AuCu4Ag2In2 (C2/m); PET-OMat-S (machine-learned potential) (remark: doubtful: the cell and its end members may not have kept one structure); mixing enthalpy with respect to C2/m AuAg6In2 and C2/m AuCu6In2: 38.19 meV atom⁻¹